formula  symmetry  theory  result
ZrCaRbF₇  Cmcm  r2SCAN  electrons per atom (filled shells, Rb 4p) 6.0; band centre from the valence band top (filled shells, Rb 4p) -6.86 eV; electrons per atom (filled shells, Zr 4d) 1.5; band centre from the valence band top (filled shells, Zr 4d) -2.80 eV; electrons per atom (filled shells, F 2p) 5.7; band centre from the valence band top (filled shells, F 2p) -1.66 eV
Ti6ZnSe2  P-62m  r2SCAN  wavelength (dip in reflectance) 470 nm; reflectance (dip in reflectance) 50 %